Computed values

At the DFT-r2SCAN level, Ti-doped InGaZnO4 (R3m, 25% of Ga sites substituted, 3.1×10²¹ cm⁻³) (crystal with Ga and Zn in separate layers, periodic array of neutral dopants, at the undoped r2SCAN lattice, no spin-orbit coupling) (remark: not checked against measurements; dopant states pin the Fermi level, so the carrier count is an estimate) shows a mean energy of the lowest minority-spin Ti d level in the conduction band (above the valence band edge) of 3.93 eV, a bottom of the lowest minority-spin Ti d level in the conduction band (above the valence band edge) of 3.73 eV, a top of the lowest minority-spin Ti d level in the conduction band (above the valence band edge) of 4.02 eV, a filling of the lowest minority-spin Ti d level in the conduction band of 0.0 % and a share on Ti of the lowest minority-spin Ti d level in the conduction band of 68 %.